DFT results

Formula & Space group & System & Method & Result \\
\hline
tetragonal sodium perruthenate (NaRuO4) & I4_1/a & - & r2SCAN & cell volume per atom 13.4 Å^3/atom \\
Hf2BN & P63/mmc & (10-15) surface & r2SCAN & surface energy 2.29 J/m2 \\